Computed values

1. GdMn3V4O12 [Im-3, No. 204]: DFT (r2SCAN) (remark: with most of the surface rearranged) elongation of the equilibrium morphology 1, flatness of the equilibrium crystal shape 1, ⟨γ⟩_Wulff 1.388 J/m^2, formation energy of a 5 nm nanoparticle -2.509 eV atom⁻¹, sphericity of the equilibrium crystal shape 0.98
2. Zr4Co4Si7 [I4/mmm, No. 139]: DFT (r2SCAN) elongation of the equilibrium morphology 1, flatness of the equilibrium crystal shape 1.068, area fraction of the dominant facet family in the Wulff shape 20 %, ⟨γ⟩_Wulff 2.23 J/m^2, formation energy of a 5 nm nanoparticle -0.529 eV atom⁻¹, sphericity of the equilibrium crystal shape 0.97
3. ordered Hf0.5Zr1.5N [P-3m1, No. 164]: r²SCAN+rVV10 elongation of the equilibrium morphology 1.05, flatness of the equilibrium crystal shape 1, area fraction of the dominant facet family in the Wulff shape 66 %, ⟨γ⟩_Wulff 2.02 J/m^2, formation energy of a 5 nm nanoparticle -1.130 eV atom⁻¹, sphericity of the equilibrium crystal shape 0.90
4. HfNi2Si2 [I4/mmm, No. 139]: DFT (r2SCAN) elongation of the equilibrium morphology 1, flatness of the equilibrium crystal shape 1.27, ⟨γ⟩_Wulff 1.931 J/m^2, formation energy of a 5 nm nanoparticle -0.565 eV atom⁻¹, sphericity of the equilibrium crystal shape 0.92
5. SrHfAs2 [R-3m, No. 166]: r²SCAN+rVV10 elongation of the equilibrium morphology 1.07, flatness of the equilibrium crystal shape 1, area fraction of the dominant facet family in the Wulff shape 100 %, ⟨γ⟩_Wulff 0.74 J/m^2, formation energy of a 5 nm nanoparticle -1.173 eV atom⁻¹, sphericity of the equilibrium crystal shape 0.81
6. MgIn2SnAs4 [I-42m, No. 121]: r²SCAN+rVV10 elongation of the equilibrium morphology 1, flatness of the equilibrium crystal shape 1.01, area fraction of the dominant facet family in the Wulff shape 50 %, ⟨γ⟩_Wulff 0.76 J/m^2, formation energy of a 5 nm nanoparticle -0.212 eV atom⁻¹, sphericity of the equilibrium crystal shape 0.94
7. In2Si2O7 [C2/m, No. 12]: DFT (r2SCAN) elongation of the equilibrium morphology 1.12, flatness of the equilibrium crystal shape 1.28, area fraction of the dominant facet family in the Wulff shape 51 %, ⟨γ⟩_Wulff 1.19 J/m^2, formation energy of a 5 nm nanoparticle -2.393 eV atom⁻¹, sphericity of the equilibrium crystal shape 0.90
8. Ho5NiBi2 [Pnma]: r²SCAN+rVV10 elongation of the equilibrium morphology 1.03, flatness of the equilibrium crystal shape 1.147, area fraction of the dominant facet family in the Wulff shape 23 %, ⟨γ⟩_Wulff 1.13 J/m^2, formation energy of a 5 nm nanoparticle -0.476 eV atom⁻¹, sphericity of the equilibrium crystal shape 0.96
9. Nb3P [P42/n, No. 86]: DFT (r2SCAN) elongation of the equilibrium morphology 1.09, flatness of the equilibrium crystal shape 1, area fraction of the dominant facet family in the Wulff shape 33 %, ⟨γ⟩_Wulff 2.25 J/m^2, formation energy of a 5 nm nanoparticle -0.438 eV atom⁻¹, sphericity of the equilibrium crystal shape 0.96
10. SrRhSb [P21/c, No. 14]: r²SCAN+rVV10 elongation of the equilibrium morphology 1.03, flatness of the equilibrium crystal shape 1.41, area fraction of the dominant facet family in the Wulff shape 28 %, ⟨γ⟩_Wulff 0.954 J/m^2, formation energy of a 5 nm nanoparticle -0.660 eV atom⁻¹, sphericity of the equilibrium crystal shape 0.92
11. α-SrMnO3 [P63/mmc, No. 194]: DFT (r2SCAN) elongation of the equilibrium morphology 1.31, flatness of the equilibrium crystal shape 1, area fraction of the dominant facet family in the Wulff shape 38 %, ⟨γ⟩_Wulff 1.20 J/m^2, formation energy of a 5 nm nanoparticle -2.519 eV atom⁻¹, sphericity of the equilibrium crystal shape 0.94
12. FeBe12 [I4/mmm, No. 139]: DFT (r2SCAN) elongation of the equilibrium morphology 1.02, flatness of the equilibrium crystal shape 1, area fraction of the dominant facet family in the Wulff shape 22 %, ⟨γ⟩_Wulff 2.106 J/m^2, formation energy of a 5 nm nanoparticle 0.125 eV atom⁻¹, sphericity of the equilibrium crystal shape 0.96
13. Ba2Sr2Au3 [I213, No. 199]: r²SCAN+rVV10 elongation of the equilibrium morphology 1, flatness of the equilibrium crystal shape 1, ⟨γ⟩_Wulff 0.615 J/m^2, formation energy of a 5 nm nanoparticle -0.507 eV atom⁻¹, sphericity of the equilibrium crystal shape 0.98
14. Rb2PtTe2 [Immm, No. 71]: r²SCAN+rVV10 elongation of the equilibrium morphology 1.58, flatness of the equilibrium crystal shape 1.33, area fraction of the dominant facet family in the Wulff shape 59 %, ⟨γ⟩_Wulff 0.37 J/m^2, formation energy of a 5 nm nanoparticle -0.828 eV atom⁻¹, sphericity of the equilibrium crystal shape 0.848
15. Hf2CoP [P21/m, No. 11]: DFT (r2SCAN) elongation of the equilibrium morphology 1.01, flatness of the equilibrium crystal shape 1.04, area fraction of the dominant facet family in the Wulff shape 36 %, ⟨γ⟩_Wulff 1.824 J/m^2, formation energy of a 5 nm nanoparticle -0.680 eV atom⁻¹, sphericity of the equilibrium crystal shape 0.90
16. LuNbGe [P4/nmm, No. 129]: r²SCAN+rVV10 elongation of the equilibrium morphology 1, flatness of the equilibrium crystal shape 1.4, area fraction of the dominant facet family in the Wulff shape 29 %, ⟨γ⟩_Wulff 1.81 J/m^2, formation energy of a 5 nm nanoparticle -0.442 eV atom⁻¹, sphericity of the equilibrium crystal shape 0.92
17. Na2Cu3Ge4O12 [P-1]: DFT (r2SCAN) (remark: with most of the surface rearranged) elongation of the equilibrium morphology 1.06, flatness of the equilibrium crystal shape 1.376, ⟨γ⟩_Wulff 0.86 J/m^2, formation energy of a 5 nm nanoparticle -1.454 eV atom⁻¹
18. Y2Zr2N3 [C2/m]: DFT (r2SCAN) elongation of the equilibrium morphology 1.18, flatness of the equilibrium crystal shape 1, area fraction of the dominant facet family in the Wulff shape 67 %, ⟨γ⟩_Wulff 1.396 J/m^2, formation energy of a 5 nm nanoparticle -1.477 eV atom⁻¹, sphericity of the equilibrium crystal shape 0.83
19. BiScO2 [P63/mmc, No. 194]: DFT (r2SCAN) elongation of the equilibrium morphology 1.16, flatness of the equilibrium crystal shape 1, area fraction of the dominant facet family in the Wulff shape 37 %, ⟨γ⟩_Wulff 0.78 J/m^2, formation energy of a 5 nm nanoparticle -2.446 eV atom⁻¹, sphericity of the equilibrium crystal shape 0.95
20. La2BiTe [I41/amd, No. 141]: r²SCAN+rVV10 elongation of the equilibrium morphology 1, flatness of the equilibrium crystal shape 1.007, ⟨γ⟩_Wulff 0.62 J/m^2, formation energy of a 5 nm nanoparticle -1.397 eV atom⁻¹
21. La2Zn5Sn [Cmcm, No. 63]: r²SCAN+rVV10 elongation of the equilibrium morphology 1.01, flatness of the equilibrium crystal shape 1.06, ⟨γ⟩_Wulff 1.236 J/m^2, formation energy of a 5 nm nanoparticle -0.317 eV atom⁻¹, sphericity of the equilibrium crystal shape 0.96
22. CdSnGeAsP [P1]: r²SCAN+rVV10 elongation of the equilibrium morphology 1.04, flatness of the equilibrium crystal shape 1.106, area fraction of the dominant facet family in the Wulff shape 19 %, ⟨γ⟩_Wulff 0.72 J/m^2, formation energy of a 5 nm nanoparticle 0.081 eV atom⁻¹, sphericity of the equilibrium crystal shape 0.93
23. Nd2RhGe3 [Pmm2, No. 25]: r²SCAN+rVV10 elongation of the equilibrium morphology 1.02, flatness of the equilibrium crystal shape 1.072, area fraction of the dominant facet family in the Wulff shape 50 %, ⟨γ⟩_Wulff 1.21 J/m^2, formation energy of a 5 nm nanoparticle -0.679 eV atom⁻¹, sphericity of the equilibrium crystal shape 0.93
24. Zr3SiO8 [I-42m]: DFT (r2SCAN) elongation of the equilibrium morphology 1, flatness of the equilibrium crystal shape 1.09, area fraction of the dominant facet family in the Wulff shape 29 %, ⟨γ⟩_Wulff 1.52 J/m^2, formation energy of a 5 nm nanoparticle -3.407 eV atom⁻¹, sphericity of the equilibrium crystal shape 0.96